First-principles data

Q: What does DFT (LDA) give for the (11-20) surface of GaAlNP (space group P3m1) (5.3 Å film)?
A: The ionisation energy is 5.61 eV.

Task: estimate the optB88-vdW result for a two-dimensional structure of carbon (space group Fmmm) (layer count 1).
Answer: cleaving energy 0.44 J m-2